Computed values

ordered Al0.375In0.625P in C2/m, monoclinic | HSE (remark: doubtful: it includes the strain energy of another functional's geometry) | ΔE_mix vs. P63/mmc AlP and P63/mmc InP: 54.19 meV per atom